First-principles data

When Sr21Bi8Br18 in Fm-3m is calculated with HSEsol, the ΔH_f is -1.81 eV atom⁻¹. When CuGaSi2 in P3m1, trigonal is calculated with DFT (r2SCAN), the ΔH_f is -0.01 eV atom⁻¹. We ran r2SCAN+rVV10 on Al2SnO5 in P-3m1 and found that its total magnetic moment per atom is 0.00 μ_B/atom. When SrCu4O3 in I41/amd is calculated with DFT (r2SCAN), the ΔH_f is -0.94 eV atom⁻¹. We ran r2SCAN+U on CuGa2O4 in Imma (remark: the magnetic order is undecided) and found that its total magnetic moment per atom is 0.05 μ_B/atom. When Y4B in P2_1/m, monoclinic is calculated with DFT (r2SCAN), the average volume per atom is 27.7 Å^3/atom. We ran r2SCAN+rVV10 on MgRu3Sb3 in P6_1, hexagonal and found that its total magnetic moment per atom is 0.00 μ_B/atom. We ran r2SCAN+rVV10 on LaCuSiTe4 in Cmm2, orthorhombic and found that its calculated band gap E_g is 0.58 eV.